First-principles data

At the DFT-r2SCAN level, RbAu(1 0 0) [Pm-3m, #221] (outermost layer half a layer of Rb, subsurface Au) (remark: The ionisation energy lies outside the usual range, so it may be wrong) shows a directionally averaged tensile surface stress of -0.2 N/m.

At the DFT-r2SCAN level, MnPt7(1 1 0) [Fm-3m, #225] (outermost layer half a layer of Pt, subsurface MnPt3) shows a directionally averaged tensile surface stress of 2.9 N/m.